DFT results

## HfWTi2O8 (C2), neutral Hf interstitial, 36-atom cell, from the pure elements
GGA-PBEsol results
remark: doubtful
defect formation energy: -0.27 eV